(0001) surface of β-Si3N4 covered with NH2 (6.0 nm⁻²) and NH (6.0 nm⁻²), reaction N-H* + Si3H8 → N-SiH2(SiH3)* + SiH4 (first ligand exchange), computational cell spanning 1.50 nm^2
functional: r2SCAN+rVV10
remark: the saddle covers only part of the step
TS bond length of the new H-Si bond: 2.11 Å
TS bond length of the new Si-N bond: 1.80 Å
saddle-point distance R(N···H) of the bond broken in the reaction: 1.18 Å
Si-Si distance at the transition state (a bond that the reaction breaks): 3.57 Å
lower bound for the imaginary frequency ν‡ at the saddle point: 434 cm⁻¹

CH3NCH2 on the Co/Si-terminated CoSi(100) surface at an initial Si adatom coverage of 12.8 nm⁻², periodic surface cell of 1.17 square nanometres
functional: r2SCAN+rVV10//rev-vdW-DF2
remark: the same calculation in rev-vdW-DF2 missed its lab check on clean surfaces; the slab's lower magnetic state isn't used
adsorption energy, with more negative values meaning stronger binding: -2.01 eV
ΔE_ads relative to the clean surface (positive = weaker adsorption): 0.11 eV

sublimation 1/3 Sn3(Me)6S3(s) → SnC2H6S(g), crystal of discrete molecules, P43212, 4 f.u. per primitive cell
functional: r2SCAN+rVV10//rev-vdW-DF2
remark: the same calculation in rev-vdW-DF2 missed its lab check on differences between like compounds
heat of sublimation at 298 K: 217.7 kJ/mol

ferroelectric orthorhombic hafnium(IV) oxide, carbon-silicon pair (C(O)–Si(Hf)), charge -1, spin 1/2, on the O site with 4 Hf at a mean 2.18 Å, about C1 symmetry, nucleus: Hf with 6 O at 2.04 to 2.35 Å and 1 C at 2.33 Å, 2.33 Å from the atom with the most spin
functional: hybrid DFT (HSE06)
remark: this charge is never the stable one; the electron may be partly the host's own; the isotropic part lacks core polarization
¹⁷⁷Hf A-tensor eigenvalue of smallest magnitude: 65.4 MHz
¹⁷⁷Hf principal hyperfine coupling constant (middle by magnitude): 66.3 MHz
hafnium-177 hyperfine interaction tensor eigenvalue farthest from zero: 96.5 MHz

elementary step SiHOC(CF3)(CHC(CF3)(O))* → SiOC(CF3)(CHC(CF3)(O))* + H* over the Cu(111) slab
functional: r2SCAN+rVV10//rev-vdW-DF2
remark: the same calculation in rev-vdW-DF2 missed its lab check; a lower path, on which other bonds change too, may exist
activation barrier relative to the adsorbed reactant: 0.70 eV

an O vacancy near the interface of GeO2 on Ge(110), 0.6 Å into the amorphous GeO2 from interface 1, at a site bonded to 2 Ge
functional: TASK
remark: one site in one model; one charge is only metastable; the same calculation in HSE06 missed its lab check
(+2/+1) charge transition level above the Ge VBM: -0.77 eV
(+2/0) charge transition level above the Ge VBM: -1.02 eV
(+1/0) charge transition level above the Ge VBM: -1.28 eV

NiAl [Pm-3m], randomly placed Rh atoms on Ni sites, 2.8 per 100 lattice sites, or 6% of the Ni sites
functional: r2SCAN on PBEsol geometries
approximate percentage of the projected density of states at EF on Ni atoms: 86 %
approximate percentage of the projected density of states at EF on Al atoms: 8 %
approximate percentage of the projected density of states at EF on Rh atoms: 6 %

amorphous In-Ga-Zn oxide (In:Ga:Zn = 1:1:2), O atom (bonded to 4 Zn at 1.92 to 2.02 Å), defect-free, quenched sample 7
functional: HSE06 on r2SCAN geometries
remark: such values missed their lab check; a learned potential made the glass
C_Q (e²qQ/h) of ¹⁷O: -2.12 MHz